DFT results

According to r2SCAN, orthorhombic RbY20Ge18Te2 (Cmmm) has a net magnetization of 0.00 μB per atom.